Simulation summary

At the hybrid DFT (HSE06) level, YNi3Si2 [P6/mmm, hexagonal] shows a B_0 of 163 GPa.